Calculated properties

Sc8C4S2TeSe (Imm2, no. 44) was studied in r2SCAN meta-GGA, where its ρ_calc equals 4.315 g cm⁻³, its average distance from each atom to its closest neighbor equals 2.437 Å, its a equals 3.492 Å, its cell length b equals 24.67 Å, its unit-cell edge length c equals 6.061 Å and its average distance d_avg from Se to the 6 nearest atoms equals 2.824 Å.
Within HSE06 hybrid DFT, Cu3AgHg2Si2S8 (P1, no. 1) is found to have a ρ_calc of 5.196 g cm⁻³, an average distance from each atom to its closest neighbor of 2.246 Å, an a of 6.365 Å, a cell length b of 6.622 Å, a unit-cell edge length c of 7.676 Å and an average distance d_avg from Cu to the 4 nearest atoms of 2.342 Å.
Cu3Pd3In2SnSb (Pm, no. 6) was studied in r2SCAN meta-GGA, where its ρ_calc equals 9.081 g cm⁻³, its average distance from each atom to its closest neighbor equals 2.603 Å, its a equals 5.416 Å, its cell length b equals 4.374 Å, its unit-cell edge length c equals 7.565 Å and its β angle of the conventional unit cell equals 90.39 °.
W2SO5 (P4mm, no. 99) was studied in r2SCAN meta-GGA, where its ρ_calc equals 5.532 g cm⁻³, its average distance from each atom to its closest neighbor equals 1.878 Å, its a equals 5.207 Å, its mean nearest-neighbor distance dNN(O) equals 1.861 Å and its mean nearest-neighbor distance dNN(S) equals 2.113 Å.
K2PtSe2 (C2/m, no. 12) was studied in HSE06 hybrid DFT, where its ρ_calc equals 5.221 g cm⁻³, its average distance from each atom to its closest neighbor equals 2.838 Å and its average distance d_avg from Se to the 2 nearest atoms equals 2.482 Å.
Mg4ZnNi3O8 (P-6m2, no. 187) was studied in r2SCAN meta-GGA, where its ρ_calc equals 4.415 g cm⁻³, its average distance from each atom to its closest neighbor equals 2.001 Å, its a equals 6.961 Å, its unit-cell edge length c equals 4.183 Å, its average distance d_avg from Zn to the 4 nearest atoms equals 2.065 Å and its average distance d_avg from Ni to the 4 nearest atoms equals 2.019 Å.
Within r2SCAN meta-GGA, BaLaGeSn (Amm2, no. 38) is found to have a ρ_calc of 5.881 g cm⁻³, an average distance from each atom to its closest neighbor of 3.102 Å and an average distance d_avg from Ba to the 7 nearest atoms of 3.481 Å.
Hf3TiCr2Si4 (Amm2, no. 38) was studied in DFT (PBEsol), where its ρ_calc equals 8.729 g cm⁻³, its average distance from each atom to its closest neighbor equals 2.473 Å, its a equals 3.740 Å, its cell length b equals 9.104 Å, its unit-cell edge length c equals 8.935 Å and its average distance d_avg from Hf to the 15 nearest atoms equals 2.974 Å.
CuInSeS (Cc, no. 9) was studied in r2SCAN meta-GGA, where its ρ_calc equals 5.264 g cm⁻³, its average distance from each atom to its closest neighbor equals 2.380 Å, its a equals 8.005 Å, its cell length b equals 8.008 Å, its unit-cell edge length c equals 6.960 Å and its β angle of the conventional unit cell equals 125.1 °.
CoPd2CuO (P4/mmm, no. 123) was studied in DFT (PBEsol), where its ρ_calc equals 9.273 g cm⁻³, its average distance from each atom to its closest neighbor equals 2.098 Å, its average distance d_avg from Pd to the 2 nearest atoms equals 2.120 Å and its average distance d_avg from Co to the 2 nearest atoms equals 1.749 Å.
Zn4In4GaGe3 (P1, no. 1) was studied in DFT (PBEsol), where its ρ_calc equals 7.136 g cm⁻³, its average distance from each atom to its closest neighbor equals 2.670 Å, its a equals 5.461 Å, its cell length b equals 6.226 Å, its unit-cell edge length c equals 7.683 Å and its average distance d_avg from Ga to the 4 nearest atoms equals 2.687 Å.
Within r2SCAN meta-GGA, Zr2Nb2BiSb (Cmcm, no. 63) is found to have a ρ_calc of 8.867 g cm⁻³, an average distance from each atom to its closest neighbor of 2.953 Å, an a of 5.910 Å, a cell length b of 15.01 Å, a unit-cell edge length c of 5.904 Å and an average distance d_avg from Sb to the 9 nearest atoms of 2.959 Å.